DFT results

Calculations on the band of the C-C stretch of CH bonded to two C and Zr (the lower in wavenumber of 2 such; one mode per cell) at the reacting site after the step O-SiMe3* + ZrCp(NMe2)3 → O-Zr(C5H5)(NMe2)2* + SiMe3(NMe2) (earlier: SiMe3(NMe2) binds at O-H and loses NMe2 as HNMe2) on α-cristobalite SiO2(101) with 4.9 single silanols per nm² (1.6 nm² cell) with rev-vdW-DF2 (remark: such values missed their lab check in r2SCAN+rVV10; the product may have lower forms) yield a harmonic wavenumber of 1125 cm-1.